Simulation summary

compound  symmetry  theory  calculated band gap [eV]
BaSrZr2O6  P4/mmm  DFT (r2SCAN)  3.72
Ta₂TiRuO₈  P2/m, #10  DFT-PBE  0.00